Simulation summary

Crystal & System & Method & Bond distance d(O–H) for the H with the most positive atomic charge [Å] & Zero-point energy correction [kJ/mol] & CN(Zr) \\
\hline
[Zr(C$_5$H$_7$O$_2$)(OH)$_3$(H$_2$O)] (solvent: water) & distorted octahedral, singlet, ligand bound by 2 carbonyl O; ligand, in any protonation state: acetylacetonate & B3LYP-D4/C-PCM with no outer waters & 0.971 & 448.3 & 6 \\